According to r2SCAN+rVV10, HgSn2As2 (R-3m) has a Drude plasma frequency for E ∥ a of 5.77 eV, a plasma frequency along the b axis of 5.77 eV, an ω$_{p}$,c of 4.32 eV and a maximum plasma frequency over all directions of 5.77 eV.
According to r2SCAN+rVV10, Y5Bi4Te (I4/m) has a Drude plasma frequency for E ∥ a of 3.08 eV, a plasma frequency along the b axis of 3.08 eV, an ω$_{p}$,c of 3.16 eV and a maximum plasma frequency over all directions of 3.16 eV.
According to r2SCAN+rVV10, MgPd$_{2}$Si (Cmcm, No. 63) has a Drude plasma frequency for E ∥ a of 5.58 eV, a plasma frequency along the b axis of 4.22 eV, an ω$_{p}$,c of 4.58 eV and a maximum plasma frequency over all directions of 5.58 eV.
According to r2SCAN+rVV10, NbW$_{3}$ (Fm$\bar{3}$m, No. 225) has a Drude plasma frequency for E ∥ a of 7.08 eV, a plasma frequency along the b axis of 7.08 eV, an ω$_{p}$,c of 7.08 eV and a maximum plasma frequency over all directions of 7.08 eV.
According to r2SCAN, Pt2AgGa (P4/mmm) has a Drude plasma frequency for E ∥ a of 3.13 eV, a plasma frequency along the b axis of 3.13 eV and an ω$_{p}$,c of 3.61 eV.
At the r2SCAN+rVV10 level, NaSn2As2 (R-3m) shows a Drude plasma frequency for E ∥ a of 3.06 eV, a plasma frequency along the b axis of 3.06 eV, an ω$_{p}$,c of 1.97 eV and a maximum plasma frequency over all directions of 3.06 eV.
According to r2SCAN, ZrTe$_{5}$ (Cmcm, No. 63) has a Drude plasma frequency for E ∥ a of 0.94 eV, a plasma frequency along the b axis of 0.15 eV, an ω$_{p}$,c of 0.87 eV and an average in-plane plasma frequency (r2SCAN) of 0.901 eV.
According to r2SCAN+rVV10, BiScSe2 (R-3m) has a Drude plasma frequency for E ∥ a of 4.98 eV, a plasma frequency along the b axis of 4.98 eV, an ω$_{p}$,c of 0.72 eV and a maximum plasma frequency over all directions of 4.98 eV.